We ran rev-vdW-DF2 on Hf(HCl)Cp2NCl adsorbed on Hf/N-terminated HfN(100) (remark: some starts fell apart, so it may be short-lived) and found that its longest Hf-Cl bond length within the adsorbate is 3.06 Å, its Cl-H bond length within the adsorbate is 1.37 Å and its Hf-N bond length within the adsorbate is 1.88 Å.